DFT results

## the reaction CH3NH2* → CH3* + NH2* on Si-terminated tetragonal WSi2(112)
rev-vdW-DF2 results
C-N distance in the transition state (breaking bond): 2.18 Å
magnitude of the transition state's imaginary frequency (rigid slab): 487 cm-1
net Bader charge on the adsorbate in the transition state: -0.42 e
zero-point correction to the forward barrier: -0.15 eV

## Pca2₁ Hf₀.₅Zr₀.₅O₂ with 6.25% Nb on cation sites and 3.12% N on anion sites, fully relaxed, one Hf₁₅Zr₁₅Nb₂O₆₂N₂ special quasirandom structure (SQS), single-domain, x_1 along the long axis and x_3 along P, with P referenced to fluorite
r2SCAN+rVV10 results
remark: not checked against measurements
elastic constant C44: 92 GPa
elastic constant C55: 92 GPa
elastic constant C66: 130 GPa

## a free-standing (100) film of 8 cation layers cut from tetragonal (P42/nmc) ZrO2, indexed on a 3.6 × 3.6 × 5.2 Å cell, with 3 HCl taken up on each face per 37 Å² cell
PBEsol on r2SCAN+rVV10 geometries results
remark: not checked against measurements; rough, as the bare film leaves this phase
energy change from the bare film (per HCl taken up, negative if favorable): -1.270 eV

## tantalum boride (Ta₅B₆) (Cmmm), relaxed using the r2SCAN functional, a the shortest axis and b the longest
r2SCAN + Boltzmann transport with a constant mean free path results
remark: this method missed its lab check
ordinary weak-field Hall coefficient at 295 K (negative if electron-like) (field along a): -5.17 ×10⁻¹⁰ m³/C
ordinary weak-field Hall coefficient at 295 K (negative if electron-like) (field along b): -2.72 ×10⁻¹⁰ m³/C
ordinary weak-field Hall coefficient at 295 K (negative if electron-like) (field along c): -0.611 ×10⁻¹⁰ m³/C
ordinary weak-field Hall coefficient at 295 K (negative if electron-like) (averaged over directions): -2.83 ×10⁻¹⁰ m³/C

## β-Si₃N₄(0001) slab capped with 6.0 OH/nm² and 6.0 NH/nm², etch step (*N)SiF3 + HF(g) + NH3(g) → *NH + NH3(g) + SiF4(g) (HF breaking the last Si-N back bond, with NH3 as the proton's relay; once the site has reacted with 2 HF), periodic slab with a lateral area of 1.50 nm²
rev-vdW-DF2//r2SCAN+rVV10 results
remark: not checked against measurements; a lower adsorbed state, with the proton already passed, may exist; a proton is already shared or passed in the adsorbed state; the surface is metastable, as it has a lower form
co-adsorption energy of both molecules before reaction (negative if bound): -1.56 eV

## free pair of neutral magnesium and tantalum atoms, lowest potential curve found, separated-atom asymptote set to zero
scalar-relativistic Hartree-Fock results
remark: not checked against measurements
interaction energy (0.6 Å apart): 693.5 eV
interaction energy (0.7 Å apart): 402.7 eV
interaction energy (0.8 Å apart): 250.9 eV

## gas-phase reaction ZrF2Cl2 → ZrF2Cl + Cl
PBE0-D3(BJ) results
remark: not checked against measurements
bond dissociation enthalpy at 298 K: 483.7 kJ/mol
reaction entropy at 298 K and 1 bar: 138 J/(mol K)

## gas-phase ion-pair formation e⁻ + InMe2(SH) → InMe(SH)⁺ + CH3⁻ + e⁻
CCSD(T)//ωB97X-D3(BJ) results
remark: not checked against measurements
thermochemical threshold energy at 0 K: 9.18 eV

## diamond (Fd-3m) with 1.56% of the C atoms replaced by B (2.8×10²¹ cm⁻³), non-SOC calculation, ordered array of neutral impurities, host at its undoped r2SCAN lattice constants
r2SCAN results
remark: not checked against measurements
Fermi level below the valence band edge (undoped host with as many holes in jellium): 0.534 eV

## an isolated pair of neutral P and As atoms, lowest electronic state found, relative to the separate atoms
scalar-relativistic MP2 results
remark: not checked against measurements
interaction energy (1.8 Å apart): -3.408 eV
interaction energy (2 Å apart): -4.246 eV

## fluorine atom adsorbed on the Al/Co termination of CoAl(110), F coverage 1.5 atoms/nm², lowest-energy site
BEEF-vdW on rescaled rev-vdW-DF2 geometries results
remark: the same calculation in rev-vdW-DF2 missed its lab check on pure metals
adsorption energy (F taken from gaseous HF minus ½ H2, negative if exothermic): -0.91 eV

## product complex of the gas-phase protolysis Ru(EtCp)(dmpd) + N2H4 → Ru(NH2NH)(EtCp) + Hdmpd, singlet; Hdmpd: 2,4-dimethyl-1,3-pentadiene, dmpd: 2,4-dimethylpentadienyl
r2SCAN-D4//ωB97X-D3(BJ) results
remark: not checked against measurements
enthalpy at 298 K relative to the separated reactants: 29.1 kJ/mol

## wurtzite AlN, V(Al)-V(N) complex, charge -1, spin 1/2, about Cs symmetry, nucleus: N with 4 Al at 1.85 to 1.91 Å, 1.85 Å from the atom with the most spin, mean of 2 alike, the lower in isotropic coupling's size of 2 such
r2SCAN on HSE06 geometries results
quadrupole coupling eQVzz/h of ¹⁴N: 0.51 MHz
net spin on the atom (in its Voronoi cell): 0.026 electrons

## elementary step CH₃CH* + * → CH₃C* + H* on Al₃Ti(110) with Al termination
optB88-vdW//rev-vdW-DF2 results
remark: not checked against measurements
reaction energy (each species adsorbed separately): 0.17 eV

## one Pt atom on free-standing monolayer 1H-NbS2 with two S vacancies, one in each face and as close as they can be
RPBE on rev-vdW-DF2 geometries results
remark: the same calculation in r2SCAN+rVV10 missed its lab check
binding energy (at its deepest site, against the free atom, positive if bound): 5.72 eV
energy relative to the free atom (at the transition state for passing through): -4.35 eV
energy relative to an adatom on the pristine sheet (at its deepest site): -2.43 eV
energy relative to an adatom on the pristine sheet (at the transition state for passing through): -1.07 eV

## free-standing rutile (P42/mnm) SnO₂(110) slab with 4 cation layers, pristine surface
one-shot HSE06 on r2SCAN+rVV10 orbitals and geometries results
remark: not checked against measurements; the k-mesh can miss a band edge
ionisation energy (mean of both faces): 8.71 eV

## SiO2 on the polar faces of 4H-SiC (model 4), C atom (bonded to 3 C at 1.57 to 1.58 Å; 0.0 Å from the defect's centre; 1.1 Å into the 4H-SiC from the interface at the Si face (0001) of 4H-SiC) at a C dangling bond (backed by three C, a C on a Si site of the top layer) (charge 0; spin moment 1 μB; 1.1 Å into the 4H-SiC from the interface at the Si face (0001) of 4H-SiC) in a stack
HSE06 ΔSCF results
remark: atoms' shifts narrowly missed their lab check; one small model of the interface; the mean of any spin-split line
core-level C 1s binding-energy shift (relative to the same atom without the defect): -0.37 eV

## bare, unpassivated (110) RuAl, C atom (bonded to H, 2 C and Co; one of 5 alike) of intact adsorbed CoCp(CO)2, areal coverage of 1.00 per square nanometer
r2SCAN+rVV10 results
bond length C-H: 1.08 Å
shortest bond length C-C: 1.41 Å
longest bond length C-C: 1.43 Å
bond length C-Co: 2.14 Å
height above the adsorbate-free surface's top heavy atom: 3.1 Å

## gaseous InH2(SMe), name: dihydrido(methanethiolato)indium
ωB97M-V without VV10//ωB97X-D3(BJ) results
dipole moment: 1.47 D

## gaseous SnO(OH)2, name: dihydroxooxotin
ωB97M-V//ωB97X-D3(BJ) results
remark: not checked against measurements; spin-contaminated
anion vertical detachment energy: 3.32 eV

## Cu_6 on Si(111):CH₃, one CH₃ per outermost Si atom, lowest total energy among the structures sampled, no cluster-surface reaction
rev-vdW-DF2 results
remark: the same calculation in r2SCAN+rVV10 missed its lab check; an atom lies within the surface; includes the cost of raising sunken adatoms to the surface
binding energy per atom against isolated adatoms (positive if bound): 0.24 eV

## gaseous IrCp(NMe3)⁻, doublet, rearranged, anion of: (cyclopentadienyl)(trimethylamine)iridium
ωB97X-D3(BJ) results
shortest Ir-C distance: 2.172 Å
Ir-N distance: 2.155 Å

## a free-standing (101) film of 6 cation layers cut from polar orthorhombic (Pmn21) HfO2, indexed on a 3.4 × 5.1 × 3.8 Å cell, with 1 × (OH⁻ added on the positive face and H⁺ added on the negative face) per 26 Å² cell, faces named by its polarization as cut
HSE06 on r2SCAN+rVV10 geometries results
remark: not checked against measurements; the film left that phase as it relaxed, and what it became depends on the search; sensitive to the arrangement of H; the k-mesh can miss a band edge
ionisation energy (polarization's positive face): 7.59 eV
ionisation energy (polarization's negative face): 7.09 eV
electron affinity (polarization's positive face): 2.77 eV
electron affinity (polarization's negative face): 2.27 eV
computed band gap (counting any surface states): 4.8 eV

## quartz (SiO₂) (P3₂21), Pt(Si) defect, charge +1, spin 1/2, about C2 symmetry, nucleus: O with 1 Si at 1.68 Å and 1 Pt at 1.83 Å, 1.83 Å from the atom with the most spin, mean of 2 alike
HSE06 results
remark: the ground state is unsure
principal ¹⁷O hyperfine value (smallest in size): 13.1 MHz
principal ¹⁷O hyperfine value (middle in size): 36.2 MHz
principal ¹⁷O hyperfine value (largest in size): -43.4 MHz
core-polarization part of the isotropic ¹⁷O hyperfine coupling: 8.38 MHz